First-principles data

Calculations on the reaction Ti(HN(CH3)2)(N(CH3)2)Cp(NH)* → Ti(N(CH3)2)Cp(NH)* + HN(CH3)2* on N/Ti-terminated TiN(100) with rev-vdW-DF2 yield a titanium-nitrogen distance in the activated complex (bond being broken) of 3.27 Å, a magnitude of the imaginary frequency at the transition state in the rigid-slab approximation of 54 1/cm, a net QTAIM charge on the adsorbate in the transition state of -0.39 e and a ZPE correction to the forward barrier of -0.02 eV.